Calculated properties

HISS gives a normal Si-Si bond with added hydrogen near the Si(001)/SiO2 interface in model 3 (in the silicon, 1.6 Å away from interface 1) (remark: one site in one model; the passivant doesn't stay bonded at the defect; the defect moves or rebonds away from this site; not checked against measurements) an E_bind of H (isolated-atom reference, positive = stable against loss of the atom), same charge 0 with and without the atom of 1.87 eV, a binding energy referenced to a single H atom in vacuum (Fermi level midway between the Si VBM and CBM, positive for exothermic binding) of 1.87 eV and a binding energy relative to an isolated H atom with the Fermi level at the Si conduction band minimum (positive = bound) of 1.92 eV.

RPBE + defect scattering theory predicts that Ni on Al's site in RhAl in Pm-3m (remark: not checked against measurements; may not be converged with the cell's size; it's magnetic in only some functionals) has a Δρ0/c in the dilute limit of 11.2 μΩ cm per at.%.

r2SCAN meta-GGA predicts that ZrO2 (polar orthorhombic Pca2₁) doped with Y on 6.25% of the cation sublattice and charge-balanced by vacancies on 1.56% of O sites ((001) thin film, in-plane biaxial strain -3%, one Zr30Y2O63 quasirandom supercell, homogeneous ferroelectric switching along the polar/spacer layer-exchange path) (remark: not checked against measurements) has an energy barrier for polarization reversal of 39.3 meV per formula unit, an energy difference between the reversed and initial states at fixed dopant positions of 24.5 meV per formula unit and a c-axis spontaneous polarization, half the polarization change on switching of 55.0 μC/cm².

r²SCAN+rVV10//rev-vdW-DF2 gives the bond scission of adsorbed AlCl3 that gives AlCl2* and Cl* on copper (111) (remark: the same calculation in rev-vdW-DF2 missed its lab check) an Ea from the adsorbed reactant of 0.19 eV and an apparent activation energy relative to the gas-phase reactant of -1.49 eV.

rev-vdW-DF2 gives the reaction Ir(cod)* + O* → Ir(cyclo[CCH2CH2CHCHCH2CH2CH])* + OH* on Ir(211) (cod: 1,5-cyclooctadiene) a length of the breaking C-H bond in the transition state of 1.30 Å, a H-O separation at the saddle point for the nascent bond of 1.37 Å, an absolute value of the transition-state imaginary frequency, frozen slab of 1279 cm⁻¹, a total net Bader charge of the adsorbed species in the TS geometry of -0.34 e and a ZPE correction to the forward barrier of -0.15 eV.

HSE06 hybrid DFT predicts that hydrogen interstitial near the heterointerface of an amorphous Al2O3 film on amorphous InGaZnO4 (2.1 Å from interface 1 in a-InGaZnO4, bonded to 1 O for q = +1 and to 1 Zn for q = -1) (remark: one site in one model; a metastable level; this method missed its lab check) has an ε(0/-1) − E_VBM, a-InGaZnO4 of 1.73 eV, an E_CBM(a-InGaZnO4) − ε(0/-1) of 0.90 eV, an ε(0/-1) − E_VBM, a-Al2O3 of 1.32 eV and an E_CBM(a-Al2O3) − ε(0/-1) of 4.12 eV.

HSE06 hybrid DFT predicts that V_O–2H complex near the interface of a-HfO2 on a-In3GaZn2O8 (distance from interface 1 into the amorphous In3GaZn2O8: 6.4 Å) (remark: one site in one model; shallow levels aren't counted; the passivant doesn't stay bonded at the defect) has a lowest-formation-energy charge state across the whole amorphous In3GaZn2O8 band gap of 4 e.

r²SCAN + Boltzmann transport with a constant mean free path gives C40 NbSi2 (crystal structure from r2SCAN) (remark: not checked against measurements) a transverse ordinary magnetoresistance Δρ/ρ0 (three-axis mean, B × mean free path = 100 T·nm) of 0.59 %, a transverse ordinary magnetoresistance Δρ/ρ0 (three-axis mean, B × mean free path = 1000 T·nm) of 26 %, a longitudinal orbital MR (three-axis average, field × mean free path = 100 T nm) of 0.46 % and a longitudinal orbital MR (three-axis average, field × mean free path = 1000 T nm) of 19 %.